DFT results

## TeSe2 in R-3m
r²SCAN+rVV10 results
compression modulus: 30 GPa

## calcium fluosilicate in Fm-3m
r²SCAN results
compression modulus: 70 GPa

## IrRu4Ni in Amm2
r²SCAN results
compression modulus: 325 GPa

## BiGeTeO6 in P-31c
r²SCAN results
compression modulus: 145 GPa